crystal  symmetry  functional  volume [A^3/atom]
Bi2 Co1 Fe1 O6  P4mm, No. 99  r2SCAN+U  13.2
Sr2ZrF8  C2/m  DFT (r2SCAN)  13.4